A surface Ge atom (bonded to 3 Ge, and to C of the adsorbate; 0.6 Å below the adsorbate-free surface's top heavy atom) beside intact adsorbed pyrrole on clean Ge(100)-p(2×2) with buckled dimers (adsorbed at a surface density of 0.78 × 10¹⁴ per cm²) was studied in r2SCAN+rVV10, where its shortest Ge–Ge bond length equals 2.47 angstrom, its longest Ge–Ge bond length equals 2.59 angstrom and its Ge(surface)-C(adsorbate) bond distance equals 2.33 angstrom.